Calculated properties

Within DFT-HSE06, spinel CdAl2O4 is found to have a m*_DOS,e (HSE06) of 0.34 m_e, an electron complexity factor (HSE06) of 1, a HSE06 conduction-band effective mass in the light-mass direction of 0.35 m_e, a maximum eigenvalue of the electron effective mass tensor at the HSE06 level of 0.35 m_e, an assured HSE06 conduction-band complexity factor of 1 and an assured conduction-band density of states effective mass at the HSE06 level of 0.34 m_e.
Within HSE06 with spin-orbit coupling where it matters, at 300 K, Be2SnSiP4 (P-4m2) is found to have a m*_DOS,e (HSE06) of 0.33 m_e.